Computed values

r2SCAN+rVV10 gives the (001) surface of scheelite-type CaSeO4 an ionization energy of 7.9 eV.

r2SCAN gives the (001) surface of Te2O5 in P21 an ionization energy of 7.4 eV.

r2SCAN+rVV10 gives the (10-10) surface of Te-I an ionization energy of 4.9 eV. Measurements on Te (P3121) find an ionisation energy of 4.9 eV (photoemission threshold).

r2SCAN+rVV10 gives the (111) surface of elpasolite Cs2LiYCl6 in Fm-3m, #225 an ionization energy of 6.6 eV.

r2SCAN+rVV10 predicts that the (010) surface of B4C in Cm, #8 has an ionization energy of 5.6 eV.

r2SCAN predicts that the (100) surface of Ba(SCN)2 in C2/c, #15 has an ionization energy of 6.5 eV.

r2SCAN gives the (100) surface of tetragonal Sr2ZnMoO6 an ionization energy of 5.9 eV.

r2SCAN+rVV10 predicts that the (001) surface of NaBaBS3 in C2/m, #12 has an ionization energy of 4.1 eV.